Simulation summary

When the aqueous cleavage of the Si-Si bond of SiF-Si at a corner of a ten-atom cage cut from silicon and capped with H, as on a (111) face (a cluster model of silicon) by F⁻ with NH4⁺ (extra explicit H2O: 3, etchant: 1 mol/L, preassociated, mechanism: associative) is calculated with ωB97M-V/SMD//B3LYP-D4 (remark: this method missed its lab check; the change with temperature is unreliable; B3LYP-D4 and ωB97M-V disagree, so the saddle may be misplaced), the Gibbs energy barrier at 80 °C (largest rise from the reactants or any minimum reached first) is 84.2 kJ/mol and the log10 of the Eyring rate per bond in s⁻¹ (80 °C, 1 mol/L of preassociated etchant) is 0.4.

When magnesium at the hafnium position complexed with lanthanum at the hafnium position in hafnium(IV) oxide (HfO₂) [Pca2₁] (charge 0, spin 1/2, about C1 symmetry, nucleus: O with 2 Hf at 2.03 Å and 1 La at 2.37 Å, 2.54 Å from the atom with the most spin) is calculated with DD-PBE0 on HSE06 geometries (remark: the electron may be partly the host's own; the sign means little, as η is near 1), the quadrupole coupling eQVzz/h of ¹⁷O is 1.06 MHz.

We ran RPBE//r2SCAN+rVV10 on the reaction HF(g) → F(surface) + 1/2 H2(g) on initially bare Ru(0001), after adsorbing 5.3 F per nm² (0.76 nm² cell) (remark: r2SCAN+rVV10 missed its lab check) and found that its mean reaction energy (from zero up to this coverage) is -0.03 eV.

When a Zn atom (neighbours O at 1.94, 1.96, 2.06 and 2.10 Å; nearest metal Zn at 2.93 Å; 3.77 Å from the defect) at interstitial H (charge +1; as a hydroxyl; nearest metals Zn at 2.4 Å, In at 2.5 Å, Zn at 2.5 Å, In at 2.9 Å and Zn at 3.1 Å) in amorphous In-Zn oxide (In:Zn = 2:1) is calculated with HSE06 ΔSCF on r2SCAN geometries (remark: not checked against measurements; a learned potential made the glass; without the cell's charged background, about 0.2 eV higher per unit of positive charge), the core-level Zn 2p binding-energy shift (relative to its element's mean in the defect-free film) is 0.29 eV.

When cleavage through a sheet of Sb on Si sites in the (111) plane of CoSi2 [Fm-3m] (fluorite-type structure, 2.05 Sb per nm² or 1 per 4 primitive cells of the plane, neutral cell, cut between atomic planes 1.53 Å apart, with Si outermost on both sides) is calculated with r²SCAN, the traction (at a rigid opening of 0.25 Å) is 23.4 GPa, the traction (at a rigid opening of 0.45 Å) is 26.2 GPa, the traction (at a rigid opening of 0.65 Å) is 24.0 GPa, the traction (at a rigid opening of 0.9 Å) is 18.8 GPa, the traction (at a rigid opening of 1.4 Å) is 6.84 GPa and the traction (at a rigid opening of 2.2 Å) is 1.66 GPa.

We ran PBEsol on rescaled r2SCAN geometries on one chlorine atom introduced into the amorphous Mo₂C structure (in one cell, at the highest saddle of the easiest endless path, with nearby atoms Mo 2.34, Mo 2.39, Mo 2.39, Mo 2.53, C 2.64, Mo 2.87 Å away, without zero-point energy) (remark: not checked against measurements; an unconverged hop may be higher; for H in metallic glasses such barriers are mostly above the measured ones; a learned potential made the glass) and found that its activation energy of permeation (per atom, from Cl2 gas) is 3.67 eV.

We ran transition-state theory on RPBE//r2SCAN+rVV10 on the reaction SiHCl3(g) → SiCl3* + H* (dissociative adsorption; SiCl3 goes to the Sn atom and H to the Ge atom) at neighbouring atoms of two dimers in one row (bare Ge and bare Sn) on bare Ge(001)-2×1 surface (2.56 nm² supercell) (remark: r2SCAN+rVV10 missed its lab check on barriers) and found that its log10 of the rate of crossing the barrier in s⁻¹ (from the gas at 1 Torr, per free site, 300 °C) is -7.8, its log10 of the rate of crossing the barrier in s⁻¹ (from the gas at 1 Torr, per free site, 400 °C) is -6.5 and its log10 of the rate of crossing the barrier in s⁻¹ (from the gas at 1 Torr, per free site, 500 °C) is -5.5.

When a Ga atom (bonded to 4 O; 3.10 Å from the defect) at an O vacancy with one H 3.2 Å away (charge -1; as H on metal; the missing O was bonded to 3 Ga; the metals nearest to the vacant site are Ga at 1.6 Å, In at 1.8 Å, Ga at 2.1 Å, Ga at 3.1 Å and Ga at 3.4 Å) in amorphous In-Ga oxide (In:Ga = 1:5) is calculated with r²SCAN (remark: such values missed their lab check; a learned potential made the glass; metals trap two of the electrons, and in HSE06 such forms are almost never as stable as charge +1; the sign means little, as η is near 1), the quadrupole coupling C_Q of ⁷¹Ga is 22.8 MHz and the field-gradient asymmetry η is 0.96.